Simulation summary

strained cells' levels (r²SCAN, without spin-orbit coupling) run on monoclinic Cu₂CdSiSe₃S in Cm finished: hole deformation potential = 1.5 eV
strained cells' levels (r²SCAN, without spin-orbit coupling) run on orthorhombic ordered Cd₀.₂₅Zn₀.₇₅Se in Pmn2₁ finished: hole deformation potential = 1.9 eV
strained cells' levels (r²SCAN, without spin-orbit coupling) run on tetradymite (Bi2Te2S) in R-3m, temperature: 600, bands: hse06, carriers: holes, doping: 19 finished: hole deformation potential = 4.7 eV